Computed values

Formula, Space group, System, Theory, Remark, Result
W2N, I41/amd, interstitial Cu, r²SCAN, not checked against measurements; the host's order may not be its lowest; the ideal crystal is unstable in this method; it pushes an atom of N off its site, solution energy (against bulk Cu) 4.22 eV
SiH2Cl2(ads) on IrSi(011) (b < a < c setting) with outermost Si layer, -, -, detailed balance with unit sticking on rev-vdW-DF2, "this method missed its lab check on binding energies; some starts fell apart, so it may be short-lived", log10 of the desorption rate constant in s⁻¹ (200 °C) 11.6; log10 of the desorption rate constant in s⁻¹ (300 °C) 12.3; log10 of the desorption rate constant in s⁻¹ (400 °C) 12.8
CH4 adsorbed on amorphous Al2O3 with 7.2 F per nm², -, "coverage 0.90 per nm², intact", HSE06-D3//r2SCAN+rVV10, "not checked against measurements; one small patch, and a learned potential made the glass; the surface is metastable, as it has a lower form", adsorption energy (negative if bound) -0.28 eV
perovskite SrTiO3 with 2 Zr for Ti in 8 formula units, -, "one quasi-random cell, stress-free", r2SCAN+rVV10, not checked against measurements, energy relative to 0.75 perovskite SrTiO3 + 0.25 perovskite SrZrO3 68.3 meV per formula unit